DFT results

Formula; Space group; System; Method; Result
Ba2HgMnS4; P4/mmm; ferromagnetically ordered; r2SCAN+rVV10; "DOS near EF (about ±0.4 eV) 0.181 states/eV per atom; spin polarisation in the vicinity of the Fermi level -45.73 %; maximum local spin moment 4.104 μ_B"
Al5Ir; R-3c; +1.6% (0001) biaxial strain, out-of-plane dimension fixed; RPBE; "DOS near EF (about ±0.4 eV) 0.450 states/eV per atom; strain energy per atom 7.770 meV/atom; average in-plane normal stress (+ tensile, − compressive) 4.781 GPa"